One impact of a neutral 50 eV Ar atom on NH₂- and NH-terminated a-Si₃N₄ (rearranged structure) (incidence: normal, impact parameters: 1.12 Å (N, 4.2 Å deep) and 0.41 Å (Si, 5.2 Å deep), slab temperature: 0 K, depth origin: topmost host atom, positive downward) was studied in r²SCAN molecular dynamics (remark: one trajectory, not a mean; a learned potential made the glass), where its distance from the projectile to its nearest atom (at 26.2 fs) equals 1.82 Å, its distance from the projectile to its nearest atom (at 31 fs) equals 1.67 Å, its distance from the projectile to its nearest atom (at 36.7 fs) equals 1.48 Å, its distance from the projectile to its nearest atom (at 59.3 fs) equals 2.22 Å, its distance from the projectile to its nearest atom (at 186.7 fs) equals 2.20 Å and its distance from the projectile to its nearest atom (at 312.6 fs) equals 2.12 Å.

Within r²SCAN+rVV10 + transition-state theory with a kT/h prefactor, a dangling bond on an N atom bonded to three Ga, near SiO₂/polar-GaN interfaces (1.0 Å into the GaN from interface 2, the N face, (000-1), of GaN against SiO2, total charge 0, reaction: among the atoms of N-H + H′2, a step that breaks H-H and forms N-H and Si-H) (remark: one path at one site in one model; a more direct path may be much lower; not checked against measurements) is found to have a log10 of the zero-point-corrected forward rate per second (at 125 °C) of 1.9, a log10 of the zero-point-corrected forward rate per second (at 400 °C) of 6.6, a log10 of the zero-point-corrected reverse rate per second (at 125 °C) of 5.6 and a log10 of the zero-point-corrected reverse rate per second (at 400 °C) of 8.8.

Within r²SCAN-D4/SMD//B3LYP-D4 with no outer waters, the aqueous conversion of [Ce(C6H4O2)(OH)(H2O)4] (distorted pentagonal bipyramidal, doublet, ligand bound by 2 phenolic O) to [Ce(C6H4O2)(OH)(H2O)2] (trigonal bipyramidal, doublet, ligand bound by 2 phenolic O) (balanced by liquid water; ligand, in any protonation state: catecholate) (remark: not checked against measurements; Ce's f orbital was held fixed, which can move it by several kJ/mol) is found to have a standard Gibbs energy change at 25 °C of -2.5 kJ/mol.

Within a collision-limit estimate on CCSD(T)//PBE0-D3(BJ), the gas-phase reaction Ti(SiH3)(NMe2)3 → Ti(SiH3)(NMe2)2 + NMe2 (remark: not checked against measurements) is found to have a log10 of an upper bound on the high-pressure rate constant in s⁻¹ (200 °C) of -20.4, a log10 of an upper bound on the high-pressure rate constant in s⁻¹ (300 °C) of -13.2 and a log10 of an upper bound on the high-pressure rate constant in s⁻¹ (400 °C) of -8.2.

A surface Rh atom (bonded to 9 Rh, and to Si of the adsorbate; level with the adsorbate-free surface's top heavy atom; one of 2 alike) beside reacted Si2Cl6 (split into 2 × Cl2Si (on Rh) and 2 × Cl (on Rh)) on adsorbate-free Rh(111) (coverage 1.01 × 10¹⁴ cm⁻²) was studied in r²SCAN+rVV10 (remark: other products may be lower), where its shortest bond length Rh-Rh equals 2.63 Å, its longest bond length Rh-Rh equals 2.72 Å and its bond length Rh-Si (to the adsorbate) equals 2.24 Å.

Within r²SCAN ΔSCF on r²SCAN+rVV10 geometries, a C atom (bonded to 2 H and 2 C; one of 2 alike) of intact adsorbed 3-hexyne on bare Mo(110) (coverage 0.89 per nm²) (remark: not checked against measurements) is found to have a core-level C 1s binding-energy shift (relative to C bonded to 2 H and 2 C in gaseous hexyne, after adding the adsorbate-free surface's work function) of -1.77 eV, an initial-state part of the C 1s shift (relative to C bonded to 2 H and 2 C in gaseous hexyne, after adding the adsorbate-free surface's work function) of 1.02 eV and a final-state (screening) part of the C 1s shift (relative to C bonded to 2 H and 2 C in gaseous hexyne, after adding the adsorbate-free surface's work function) of -2.79 eV.

The band of the Hf-O stretch of OH bonded to Hf (mixed with the motion of the slab's own bonds; the highest in wavenumber of 3 such; one mode per cell) at the reacting site before the step Hf-O-H* + HfCl4 → Hf-O-HfCl3* + HCl (earlier: HfCl4 binds at O-H and loses Cl as HCl, then H2O replaces the grafted group's Cl with OH, releasing HCl (three times)) on hydroxylated α-cristobalite SiO₂(101) (single silanols, 4.9 OH/nm²) (A_cell = 1.6 nm²) was studied in rev-vdW-DF2, where its mean length of the stretching bonds equals 1.925 Å.

Within r2SCAN, the Si-terminated fluorite CoSi2(111) / 3 atomic planes of Ta-terminated rock-salt TaN(111) / Si-terminated fluorite CoSi2(111) junction (layers given from bottom to top, coincidence supercell of 9:13:9 surface cells, strain ≤ 0.4%, close-packed directions rotated by 14° then 14° from one crystal to the next, both leads in the same orientation) (remark: an idealized interface) is found to have a net Bader charge per area of the lower CoSi2 of -4.7 e/nm², a net Bader charge per area of the TaN of 9.7 e/nm² and a net Bader charge per area of the upper CoSi2 of -4.9 e/nm².

Within r²SCAN+rVV10, the etch step (*Si)2GeCl2 + Cl2(g) → (*Si)GeCl3 + *SiCl (Cl2 breaking the Ge-Si back bond; once the site has reacted with 1 Cl2) on Si₀.₅Ge₀.₅(100)-(2×1) slab with every dimer atom bonded to a single Cl (Ge site, starting bonds (Å): Cl 2.14, Cl 2.24, Si 2.37, Si 2.46, cell 1.22 nm²) (remark: includes the strain of a crowded layer; one random arrangement of the alloy) is found to have a zero-point correction to the activation barrier (from the adsorbed state) of -0.01 eV, a zero-point correction to the transition-state energy (relative to the separated reactants) of 0.00 eV, a zero-point correction to the adsorption energy before reaction of 0.01 eV and a zero-point correction to the reaction energy (from the separated reactants to the product) of 0.04 eV.

Within CCSD(T)//ωB97X-D3(BJ), the gas-phase silylation reaction SnCl₂ + SiH₄ → Sn(SiH₃)Cl + HCl (remark: not checked against measurements) is found to have a reaction enthalpy at 298 K of 132.9 kJ/mol.

Within ωB97M-V//ωB97X-D3(BJ), the gas-phase dissociation Ru(acac)(cod)⁺ → Ru(acac)⁺ + cod (acac: acetylacetonato, cod: 1,5-cyclooctadiene) (remark: not checked against measurements) is found to have a dissociation energy at 0 K of 3.74 eV.

Within PBEsol on r²SCAN+rVV10 geometries, a freestanding GaN thin film with (0001) orientation and 6 cation layers derived from the wurtzite structure (P63mc) (nothing adsorbed on either face) (remark: not checked against measurements; unsure, as the film's gap is nearly or fully closed in r2SCAN+rVV10; includes the effect of the field from its faces' net charge) is found to have an excess energy per surface area (mean of both faces, relative to the crystal) of 3.084 J/m² and an energy relative to the bulk wurtzite (P63mc) phase of 563.6 meV per cation.